First-principles data

Formula & Symmetry & System & Method & CBM effective mass [m0] \\
\hline
davemaoite (monocalcium silicate) & Pm3̄m, No. 221 & -1.5% [001] uniaxial strain & GGA-PBEsol & 0.39 \\